DFT results

Sc4Pd2CuAg (No. 166); DFT (r2SCAN); quadrupole coupling size (Cu): 3.52 MHz; highest NQR line (Cu): 1.76 MHz; field gradient Vzz (Ag): -1.41 ×10²¹ V/m²; field gradient's asymmetry (Ag): 0.00
ScNpMoO6 (No. 102); r2SCAN shifted to the HSE06 gap; theoretical onset above band gap: 0.01 eV; onset of direct absorption at 10 per μm: 2.00 eV; direct absorption at 589 nm: 38 per μm; efficiency of an ideal solar cell 0.5 μm thick by direct absorption: 23.4 %
C14 VBe2; DFT (r2SCAN); reflectance (450 nm): 56 %; reflectance (550 nm): 58 %; reflectance (633 nm): 59 %; reflectance (650 nm): 60 %
Zr3NiPtAuAl3 (No. 174); DFT (r2SCAN); shear modulus: 66.0 GPa; Young's modulus: 173 GPa; Poisson ratio: 0.31; density: 8.54 g/cm³; hydrostatic bulk modulus: 152 GPa; universal anisotropy index: 0.92
Na2LiMnAs2 (No. 72); r2SCAN + spin-orbit coupling; magnetic anisotropy constant: 0.43 MJ/m³; magnetic anisotropy energy: 0.33 meV per magnetic atom; magnetic anisotropy field: 2.9 T; magnetic hardness parameter: 1.95; bound on the energy product: 28 kJ/m³; spin magnetisation: 0.38 T
CsNaAg2I4 (No. 23); r2SCAN+rVV10; quadrupole coupling size (Na): 0.567 MHz; highest NQR line (Na): 0.288 MHz; field gradient Vzz (Ag): -15.3 ×10²¹ V/m²; field gradient's asymmetry (Ag): 0.07; field gradient Vzz (I): 32.3 ×10²¹ V/m²; field gradient's asymmetry (I): 0.19
KSb2O4(PO4) (No. 15); r2SCAN + spin-orbit coupling; valence spin splitting: 0.00 meV; valence spin splitting coefficient α: 0.00 eV Å; conduction spin splitting: 0.00 meV; conduction spin splitting coefficient α: 0.00 eV Å
Ba2NF (No. 160); DFT (r2SCAN); field gradient Vzz (N): 0.41 ×10²¹ V/m²; field gradient's asymmetry (N): 0.00; quadrupole coupling size (N): 0.203 MHz; highest NQR line (N): 0.153 MHz; field gradient Vzz (F): -0.35 ×10²¹ V/m²; field gradient's asymmetry (F): 0.00
CoSbS3 (No. 62); DFT (r2SCAN); energy above hull: 36 meV/atom; cohesive energy: 3.60 eV/atom; density: 4.87 g/cm³; formation energy with spin-orbit coupling: -0.370 eV/atom
SbSeS5 (No. 1); r2SCAN+rVV10 shifted to the HSE06 gap; refractive index at 589 nm (at 40° from b): 2.60; refractive index at 589 nm (at 16° from c): 2.79; refractive index at 589 nm (at 49° from a): 2.91
MgInSn4 (No. 14); DFT (r2SCAN); mean Bader basin volume (Mg): 8.9 Å³; mean Bader basin volume (In): 28.2 Å³; mean Bader basin volume (Sn): 30.5 Å³
ScNi6Si4 (No. 187); DFT (r2SCAN); electrons per atom (filled shells, Sc 3d): 2.0; band centre from the Fermi level (filled shells, Sc 3d): -2.62 eV; electrons per atom (filled shells, Ni 3d): 8.9; band centre from the Fermi level (filled shells, Ni 3d): -2.71 eV; electrons per atom (filled shells, Si 3p): 3.1; band centre from the Fermi level (filled shells, Si 3p): -4.59 eV